First-principles data

formula & case & method & remark & ⁶⁷Zn NQCC (C_Q) [MHz] & EFG tensor asymmetry \\
\hline
gallium zinc oxide (amorphous, 1 Ga per 5 Zn) & Zn atom (neighbours O at 1.86, 2.07 and 2.14 Å; H at 1.61 Å; nearest metal Ga at 2.77 Å; 1.61 Å from the defect) at interstitial H (charge -1; as H on metal; nearest metals Zn at 1.6 Å, Zn at 1.8 Å, Zn at 3.1 Å, Zn at 3.2 Å and Ga at 3.3 Å) & DFT (r2SCAN) & such values missed their lab check; a learned potential made the glass; usually not the lowest form at this charge; the sign means little, as η is near 1 & -28.3 & 0.92 \\
gallium zinc oxide (amorphous, 1 Ga per 2 Zn) & Zn atom (with a share of the trapped electrons; neighbours O at 1.99, 1.99 and 2.02 Å; nearest metal Zn at 2.43 Å; 1.76 Å from the defect) at an O vacancy holding one H (charge -1; as H on metal; the missing O was bonded to 4 Zn; nearest metals Zn at 1.8 Å, Zn at 1.8 Å, Zn at 2.0 Å, Zn at 2.2 Å and Ga at 3.1 Å) & DFT (r2SCAN) & such values missed their lab check; a learned potential made the glass; it may ionize in a larger cell; metals trap two of the electrons, and in HSE06 such forms are almost never as stable as charge +1 & 12.8 & 0.18 \\